Calculated properties

hexagonal Dy(0001) on hexagonal WS2(0001) by r2SCAN+rVV10 → shortest interatomic distance across the interface 2.72 Å, interface dipole potential step ΔV -1.18 eV
KTaO3/LaAl0.75In0.25O3 on LaAl0.75In0.25O3(001) by a dielectric-dependent hybrid with spin–orbit coupling → valence band lineup (KTaO3 measured from LaAl0.75In0.25O3) -0.111 eV, theoretical Eg(KTaO3) 3.87 eV, theoretical Eg(LaAl0.75In0.25O3) 6.29 eV
trigonal AgScSe2(10-10) on top of tetragonal TeO2(110), fit 3 by r2SCAN+rVV10 with HSE06 band edges → valence band lineup (AgScSe2 measured from TeO2) 2.26 eV, conduction band lineup (AgScSe2 measured from TeO2) -0.515 eV
trigonal SrSb2O6(11-20) on top of cubic SrMnO3(111) by r2SCAN+rVV10 with HSE06 band edges → valence band lineup (SrSb2O6 measured from SrMnO3) -1.05 eV, conduction band lineup (SrSb2O6 measured from SrMnO3) 1.85 eV
Hf4InN3 [#194] by r2SCAN → net spin moment 0.00 μB/atom
cubic Cu(111) contact on tetragonal BPO4(100) by r2SCAN+rVV10 with HSE06 band edges (remark: this method failed a lab check: a barrier's change between two metals on one substrate) → barrier height ΦBn 2.28 eV, barrier height ΦBp 7.35 eV
1L-MgI2/1L-MoSSe by r2SCAN+rVV10 with HSE06 band edges (remark: this method failed a lab check: barrier for holes) → valence band lineup (MoSSe measured from MgI2) 1.19 eV
trigonal Sb2Te(0001) contact on tetragonal FeGa3(111) by r2SCAN+rVV10 with HSE06 band edges (remark: this method failed a lab check: a barrier's change between two metals on one substrate) → barrier height ΦBn 0.294 eV, barrier height ΦBp 0.627 eV
P63/mmc MoTe2(0001) on Fdd2 Sr3P4(010) by r2SCAN+rVV10 with HSE06 band edges → valence band lineup (MoTe2 measured from Sr3P4) -0.361 eV, conduction band lineup (MoTe2 measured from Sr3P4) -0.653 eV
cubic NaBr(110) on trigonal SiO2(10-11), fit 2 by r2SCAN+rVV10 → shortest interatomic distance across the interface 2.14 Å
HfS2 on ZrNI by r2SCAN+rVV10 with HSE06 band edges → conduction band lineup (HfS2 measured from ZrNI) -0.660 eV
cubic Ca(110) on cubic SiGe(110) by r2SCAN+rVV10 → shortest interatomic distance across the interface 2.88 Å, interface dipole potential step ΔV -1.76 eV
hexagonal NdGa2(0001) on TiSi2(010) [Fddd] by r2SCAN+rVV10 → work of interfacial separation 2.53 J m⁻², shortest interatomic distance across the interface 2.87 Å, contact potential difference Φ(NdGa2) − Φ(TiSi2) -0.799 eV
Zr5Si3/In2AsP(001) contact by r2SCAN → interface energy per unit area -0.197 J m⁻²
P4/mmm TiAlN2(001) [rock salt (100)] on Fm-3m Mg2Ge(110) by r2SCAN+rVV10 → shortest interatomic distance across the interface 2.49 Å, interface dipole potential step ΔV -2.11 eV
cubic NdMg2(100) on tetragonal Y2BiO2(001) by r2SCAN+rVV10 → work of interfacial separation 2.19 J m⁻², shortest interatomic distance across the interface 2.89 Å, contact potential difference Φ(NdMg2) − Φ(Y2BiO2) -1.87 eV